Simulation summary

At the PBEsol+SOC level, InAlAsSb [P4/mmm, No. 123] shows a theoretical electronic band gap of 0.0 eV.

According to HSEsol, C3H3BrN2O3 [P2_1/m, No. 11] ((100) in-plane biaxial strain of -0.5%) has a theoretical electronic band gap of 4.3 eV.

According to HISS, BaSrZrMnO6 [F-43m, No. 216] (120° spin-spiral state) has a theoretical electronic band gap of 4.3 eV.

At the DD-r²SCANH level, α-quartz GeO2 [P3121] (-3% uniaxial strain along [0001]) shows a theoretical electronic band gap of 7.4 eV. Measurements on unstrained GeO2 (hexagonal, quartz type, P3121) find a band gap of 6.6 eV.